First-principles data

Task: estimate the r2SCAN+rVV10 result for AgSe (C2/m, No. 12).
Answer: volume 21.3 Å3/atom

Task: estimate the HSE06 result for hafnium(IV) sulfide (P6₃/mmc, No. 194).
Answer: computed direct gap Eg^dir 1.78 eV

Task: estimate the r2SCAN result for SrRu₃C (Pm3̄m, No. 221).
Answer: E_form 0.40 eV per atom

Q: What does VASP (PBEsol with hybrid band edges) give for silicon containing 10^19.2 gallium atoms per cm³ and grown at 1100 °C?
A: The common logarithm of the number of holes per cubic centimeter is 19.20, the log₁₀ of the solute saturation concentration in cm⁻³ is 19.88 and the supersaturation (μ − μ_sat) is -0.325 eV.